First-principles data

Calculations on MnNiSi2Sr [#5] with GGA-PBEsol yield a formation enthalpy of -0.47 eV atom⁻¹.